DFT results

crystal, symmetry, functional, result
Ni9IrGe2, P4/mmm, r2SCAN meta-GGA, mean atoms-in-molecules (AIM) charge on Ni 0.02 e; mean atoms-in-molecules (AIM) charge on Ir -0.51 e; mean atoms-in-molecules (AIM) charge on Ge 0.16 e
BaRuAs, P4/nmm, r²SCAN+rVV10, mean atoms-in-molecules (AIM) charge on Ba 0.95 e; mean atoms-in-molecules (AIM) charge on Ru -0.25 e; mean atoms-in-molecules (AIM) charge on As -0.70 e
La2Pd3Ga4Sn, P-4m2, r2SCAN meta-GGA, mean atoms-in-molecules (AIM) charge on La 1.57 e; mean atoms-in-molecules (AIM) charge on Pd -1.01 e; mean atoms-in-molecules (AIM) charge on Ga 0.01 e; mean atoms-in-molecules (AIM) charge on Sn -0.15 e
Ti5WAl4, P4/mmm, r2SCAN meta-GGA, mean atoms-in-molecules (AIM) charge on Ti 0.89 e; mean atoms-in-molecules (AIM) charge on W -1.57 e; mean atoms-in-molecules (AIM) charge on Al -0.72 e
ScZrAs, P4/nmm, r2SCAN meta-GGA, mean atoms-in-molecules (AIM) charge on Sc 1.46 e; mean atoms-in-molecules (AIM) charge on Zr 0.56 e; mean atoms-in-molecules (AIM) charge on As -2.01 e
RhCuZnGa, Pmmm, r2SCAN meta-GGA, mean atoms-in-molecules (AIM) charge on Rh -0.67 e; mean atoms-in-molecules (AIM) charge on Cu -0.07 e; mean atoms-in-molecules (AIM) charge on Zn 0.34 e; mean atoms-in-molecules (AIM) charge on Ga 0.39 e
La5NiTe2, Pbam, r²SCAN+rVV10, mean atoms-in-molecules (AIM) charge on La 0.97 e; mean atoms-in-molecules (AIM) charge on Ni -1.79 e; mean atoms-in-molecules (AIM) charge on Te -1.52 e
Ba2Mo3As3, P-6m2, r2SCAN meta-GGA, mean atoms-in-molecules (AIM) charge on Ba 1.25 e; mean atoms-in-molecules (AIM) charge on Mo 0.49 e; mean atoms-in-molecules (AIM) charge on As -1.32 e
Ba2LaFe2O7, I4/mmm, r²SCAN+U, mean atoms-in-molecules (AIM) charge on Ba 1.54 e; mean atoms-in-molecules (AIM) charge on La 2.19 e; mean atoms-in-molecules (AIM) charge on Fe 1.92 e; mean atoms-in-molecules (AIM) charge on O -1.30 e
TaNb14Ge, P4/mmm, r2SCAN meta-GGA, mean atoms-in-molecules (AIM) charge on Ta -0.10 e; mean atoms-in-molecules (AIM) charge on Nb 0.09 e; mean atoms-in-molecules (AIM) charge on Ge -1.17 e
LaNi2Ge2, P4/nmm, r2SCAN meta-GGA, mean atoms-in-molecules (AIM) charge on La 1.54 e; mean atoms-in-molecules (AIM) charge on Ni -0.41 e; mean atoms-in-molecules (AIM) charge on Ge -0.36 e
La5PdAg2, Pbam, r2SCAN meta-GGA, mean atoms-in-molecules (AIM) charge on La 1.03 e; mean atoms-in-molecules (AIM) charge on Pd -1.99 e; mean atoms-in-molecules (AIM) charge on Ag -1.58 e